rhombohedral NiMnF6 (01-12) surface [R-3, #148]
functional: r2SCAN+U
surface energy γ: 0.47 J m-2

B2 cadmium oxide (100) surface
functional: r²SCAN
remark: perhaps lowered by a distortion
surface energy γ: 0.78 J m-2
experiment: CdO (Fm-3m): mean surface energy 0.5 J/m² (rough surface enthalpy from heat of dissolution of powder, heat of solution calorimetry)

chalcopyrite BeSnAs2 (213) surface [I-42d, #122]
functional: r²SCAN
remark: may be polar
surface energy γ: 0.96 J m-2

Li5MoO5 [C2/m], (001) surface
functional: r²SCAN
surface energy γ: 0.76 J m-2

rhombohedral LiLaSe2 (0001) surface [R-3m, #166]
functional: r²SCAN
remark: may be polar
surface energy γ: 0.86 J m-2

α-Al2O3 [R-3c], (0001) surface
functional: r2SCAN+rVV10
surface energy γ: 2.12 J m-2
experiment: Al2O3 (R-3c): mean surface energy 1 J/m² (from equilibrium with liquid nickel, sessile drop)

orthorhombic Y3Ni4Zn2 (122) surface [Amm2, #38], no spin
functional: r2SCAN+rVV10
surface energy γ: 1.57 J m-2

orthorhombic Zn3MoN4 (110) surface [Pmn2_1, #31]
functional: r2SCAN+rVV10
surface energy γ: 1.25 J m-2

hexagonal SrAu4Zn6 (11-20) surface [P-6m2, #187]
functional: r²SCAN
surface energy γ: 0.90 J m-2

tetragonal BiScO4 (310) surface [I4_1md, #109]
functional: r²SCAN
remark: may be polar
surface energy γ: 1.21 J m-2

CaPb3Se4 [Pm-3m], (210) surface
functional: r2SCAN+rVV10
surface energy γ: 0.53 J m-2

beta-iron disilicide (110) surface, no spin
functional: r²SCAN
surface energy γ: 1.91 J m-2